optB86b-vdW predicts that Tl3HgF3 (space group Cm, no. 8) has a formation energy of -1.48 eV/atom.
DFT-PBEsol gives LiIrSn2 (space group Fm-3m, no. 225) a formation energy of -0.30 eV/atom.
DFT-r2SCAN predicts that YSeF (space group P63/mmc, no. 194) has a formation energy of -3.18 eV/atom.
r²SCAN+rVV10 gives Be3AsP (space group Cc, no. 9) a volume of 13.8 Å³/atom.